First-principles data

DD-PBE0 on HSE06 geometries predicts that Pt on Ge's site in diamond-cubic Ge (Fd-3m) (at the measured lattice, charge -1, spin 1/2, about Cs symmetry, nucleus: Ge with 4 Ge at 2.44 to 2.46 Å, 3.87 Å from the atom with the most spin, mean of 2 alike) (remark: sensitive to the k-mesh; rough, as it's sensitive to the k-mesh; the isotropic part lacks core polarization) has an isotropic ⁷³Ge hyperfine coupling a of -12.1 MHz and an axial ⁷³Ge hyperfine coupling b (A∥ = a + 2b) of -1.02 MHz.